DFT results

Y6Fe2Ge (Immm) by r²SCAN -> electron occupation of the 4d subshell per yttrium atom 2.1, centre of gravity of the occupied Y 4d states with respect to the Fermi energy -1.49 eV, electron occupation of the 3d subshell per iron atom 6.8, centre of gravity of the occupied Fe 3d states with respect to the Fermi energy -2.23 eV, electron occupation of the 4s subshell per germanium atom 1.4, centre of gravity of the occupied Ge 4s states with respect to the Fermi energy -8.45 eV
La2Ni3PdGe4 (P-4m2) by r²SCAN -> ε′(633 nm) 1.0, imaginary relative permittivity (2nk) at 633 nm 14